Calculated properties

Compound  Space group  System  Theory  Result
NbSi₆Ta₂  #21  Al(Si) defect (next to 3 Nb, 9 Si and 2 Ta), 4.17% Al substitution  r²SCAN  lattice constant a 4.789 Å; lattice constant b 8.297 Å; lattice constant c 6.586 Å; mean distance from the doped site to its 14 nearest neighbours 2.857 Å; change in volume per atom 0.495 %
F₂NaTl  #166  -  GGA-PBEsol  lattice constant a 3.493 Å; lattice constant c 18.46 Å; density 6.779 g/cm³; mean distance to the nearest neighbour 2.458 Å; shortest distance between two atoms 2.368 Å